HSE06@PBE gives monoclinic AlGa2YN4 [Pm] ((001) plane strained biaxially by -1.6%) a calculated smallest direct gap of 3.438 eV.
Measurements on CdSe (P63mc) find a band gap of 1.74 eV (hexagonal). PBEsol predicts that wurtzite CdSe [P63mc] has a calculated smallest direct gap of 0.411 eV.